First-principles data

We ran rev-vdW-DF2 on the reaction Pt(Cp)* + O* → Pt* + cyclo[CH(O)CHCHCHCH]* on Pt(111) (remark: this method missed its lab check; the saddle is only one stage's, and another may be higher; a much lower path may exist; DFT didn't follow the whole path) and found that its activation barrier from the separately adsorbed reactants is 1.44 eV.
We ran DFT-PBEsol on SrZrO3 in the perovskite structure with 1 Mg and 2 La substituting for Zr and Sr, respectively, per 8 f.u. (most favorable arrangement found, cell and ions relaxed, space group P1, pseudo-cubic axes with a ≤ b ≤ c, monodomain fixed-strain response at 0 K) (remark: not checked against measurements; the cell is polar, so this may be a frozen ferroelectric's response) and found that its permittivity between fields of ±1 MV/cm (along a) is 34.9, its polarization induced by 1 MV/cm (along a, in the stiffer sense) is 2.99 μC/cm², its energy density stored at 1 MV/cm (along a, in the stiffer sense) is 1.49 J/cm³, its polarization induced by 1 MV/cm (along a, in the softer sense) is 3.01 μC/cm² and its energy density stored at 1 MV/cm (along a, in the softer sense) is 1.50 J/cm³.
We ran TASK on r2SCAN geometries on α-Ga2O3 (R-3c) doped with Zr on 3.12% of the Ga sites (1.3×10²¹ cm⁻³) (neutral dopants arranged periodically, fixed undoped r2SCAN cell, without spin-orbit interaction) (remark: the same calculation in HSE06 missed its lab check) and found that its Fermi level above the valence band edge is 5.838 eV, its optical effective mass of the electrons is 0.500 m_e and its unscreened plasma energy is 1.89 eV.
We ran rev-vdW-DF2 with HSE06 band edges on the point defect W(Al) in rhombohedral LaAlO3 (space group R-3c) (chemical potentials referenced to the elemental phases) (remark: not checked against measurements) and found that its formation energy with Fermi level in mid gap is 3.52 eV and its most stable charge with Fermi level in mid gap is 3 e.